Simulation summary

GaAl2B2As5 (space group R3m) by PET-OMat-S (machine-learned potential) => shear modulus (VRH average) 47.72 GPa, E_VRH 119.2 GPa, elastic tensor component C11 139.3 GPa, elastic tensor component C12 43.12 GPa, elastic tensor component C13 42.17 GPa, elastic tensor component C33 182.9 GPa
Ge3Sn3Se2Te4 (space group C2/m) by DFT-PBEsol => shear modulus (VRH average) 34.54 GPa, E_VRH 84.40 GPa, polycrystalline Poisson's ratio ν (Hill average) 0.222, longitudinal sound velocity vl (polycrystalline) 3.882 km s⁻¹, transverse sound velocity vt of the polycrystalline aggregate 2.322 km s⁻¹, Debye temperature from elastic constants 255.5 K